First-principles data

[r²SCAN+rVV10] HfSSe on HfSe2 with the Se plane at the interface (Se-Hf-S upward), midway between AbC AcB and AbC BaC stacking, bottom-up stacking notation, uppercase anions, strained into a commensurate 1×1 cell (remark: not checked against measurements): E_tot − E_tot(AbC AcB stacking) = 13.68 meV per unit cell, interlayer distance between facing atomic planes = 3.293 Å, potential step (top vacuum minus bottom vacuum) = 67.7 mV
[r²SCAN+rVV10] AP-stacked MgCl2-on-ZrS2 bilayer in the AbC CbA registry, bottom-up stacking notation, uppercase anions, strained into a commensurate 1×1 cell (remark: not checked against measurements): E_tot − E_tot(AbC AcB stacking) = 56.45 meV per unit cell, interlayer distance between facing atomic planes = 3.657 Å, potential step (top vacuum minus bottom vacuum) = 89.4 mV
[optB86b-vdW] antiparallel heterostructure with CdI2-type ZnBr2 as the upper layer and PtSe2 as the lower layer, AbC BaC stacked, bottom-up stacking notation, uppercase anions, strained into a commensurate 1×1 cell (remark: not checked against measurements; sensitive to the choice of valence shells): E_tot − E_tot(AbC AcB stacking) = -2.65 meV per unit cell, interlayer distance between facing atomic planes = 3.186 Å
[LDA] bilayer of SnSSe (S-Sn-Se from the bottom) on PtSe2 in AbC BaC stacking, bottom-up stacking notation, uppercase anions, strained into a commensurate 1×1 cell (remark: not checked against measurements): E_tot − E_tot(AbC AcB stacking) = -13.74 meV per unit cell, interlayer distance between facing atomic planes = 2.743 Å, potential step (top vacuum minus bottom vacuum) = 130.3 mV, interlayer shear mode of rigid layers = 18.4 cm^-1, LB mode frequency (rigid-layer approximation) = 31.0 cm^-1
[LDA] antiparallel bilayer GeI2 halfway between the AbC AcB and AbC BaC stackings, stacking written from the bottom layer up, anion sites capitalized (remark: not checked against measurements): E_tot − E_tot(AbC AcB stacking) = 17.58 meV per unit cell, interlayer distance between facing atomic planes = 3.363 Å
[rev-vdW-DF2] AbC/CbA-stacked ZrSSe over SnS2 (S, Zr and Se planes from the bottom up), bottom-up stacking notation, uppercase anions, strained into a commensurate 1×1 cell (remark: not checked against measurements; sensitive to the choice of valence shells): E_tot − E_tot(AbC AcB stacking) = 62.47 meV per unit cell, interlayer distance between facing atomic planes = 3.543 Å
[HSE06-D3(BJ) on r²SCAN+rVV10 geometries] AbC/CbA-stacked SnSSe over HfSe2 (Se, Sn and S planes from the bottom up), bottom-up stacking notation, uppercase anions, strained into a commensurate 1×1 cell (remark: not checked against measurements; sensitive to the layer spacing, which this method didn't relax): E_tot − E_tot(AbC AcB stacking) = 125.10 meV per unit cell
[rev-vdW-DF2] AP-stacked CdCl2-on-SnSe2 bilayer in the AbC CbA registry, bottom-up stacking notation, uppercase anions, strained into a commensurate 1×1 cell (remark: not checked against measurements; sensitive to the choice of valence shells): E_tot − E_tot(AbC AcB stacking) = 62.02 meV per unit cell, interlayer distance between facing atomic planes = 3.722 Å
[r²SCAN+rVV10] SnSSe on SnS2 with the Se plane at the interface (Se-Sn-S upward), midway between AbC AcB and AbC BaC stacking, bottom-up stacking notation, uppercase anions, strained into a commensurate 1×1 cell (remark: not checked against measurements): E_tot − E_tot(AbC AcB stacking) = 16.64 meV per unit cell, interlayer distance between facing atomic planes = 3.251 Å, potential step (top vacuum minus bottom vacuum) = -267.1 mV
[optB86b-vdW] bilayer of SnSSe (Se-Sn-S from the bottom) on SnSSe (S-Sn-Se from the bottom) in AbC CbA stacking, stacking written from the bottom layer up, anion sites capitalized (remark: not checked against measurements; sensitive to the choice of valence shells): E_tot − E_tot(AbC AcB stacking) = 92.59 meV per unit cell, interlayer distance between facing atomic planes = 3.806 Å
[rev-vdW-DF2] antiparallel bilayer MgCl2 halfway between the AbC AcB and AbC BaC stackings, stacking written from the bottom layer up, anion sites capitalized (remark: not checked against measurements): E_tot − E_tot(AbC AcB stacking) = 9.33 meV per unit cell, interlayer distance between facing atomic planes = 3.192 Å
[optB86b-vdW] bilayer of HfSSe (S-Hf-Se from the bottom) on HfS2 in AbC BaC stacking, bottom-up stacking notation, uppercase anions, strained into a commensurate 1×1 cell (remark: not checked against measurements; sensitive to the choice of valence shells): E_tot − E_tot(AbC AcB stacking) = -1.27 meV per unit cell, interlayer distance between facing atomic planes = 3.024 Å
[r²SCAN+rVV10] antiparallel bilayer of CdI2-type ZnBr2 on ZrSe2 with its upper layer shifted 5/12 of the cell's long diagonal from AbC CbA stacking, heterostructure strained to a common lattice, labels start at the bottom plane, capital letters mark anions, AbC AcB stacking sits at 1/3 (remark: not checked against measurements): E_tot − E_tot(AbC AcB stacking) = 8.71 meV per unit cell, interlayer distance between facing atomic planes = 3.265 Å, potential step (top vacuum minus bottom vacuum) = 110.9 mV
[r²SCAN+rVV10] an antiparallel bilayer of CdI2-type ZnBr2 on ZrS2 with its upper layer shifted 5/12 of the cell's long diagonal from AbC CbA stacking, sites lettered from the bottom, anions in capitals, strained to a common lattice, AbC AcB is at 1/3 (remark: not checked against measurements): E_tot − E_tot(AbC AcB stacking) = 8.12 meV per unit cell, interlayer distance between facing atomic planes = 3.211 Å, potential step (top vacuum minus bottom vacuum) = 96.3 mV
[LDA] a bilayer of SnSSe (S-Sn-Se from the bottom) on ZrSe2 in AbC BaC stacking, sites lettered from the bottom, anions in capitals, strained to a common lattice (remark: not checked against measurements; rough, as the gap is nearly or fully closed): E_tot − E_tot(AbC AcB stacking) = 19.22 meV per unit cell, interlayer distance between facing atomic planes = 2.873 Å, potential step (top vacuum minus bottom vacuum) = 125.6 mV, interlayer shear mode of rigid layers = 13.9 cm^-1, LB mode frequency (rigid-layer approximation) = 32.3 cm^-1
[LDA] PtSSe on PtS2 with the S plane at the interface (S-Pt-Se upward), midway between AbC AcB and AbC BaC stacking, bottom-up stacking notation, uppercase anions, strained into a commensurate 1×1 cell (remark: not checked against measurements): E_tot − E_tot(AbC AcB stacking) = 33.68 meV per unit cell, interlayer distance between facing atomic planes = 2.728 Å, potential step (top vacuum minus bottom vacuum) = 652.4 mV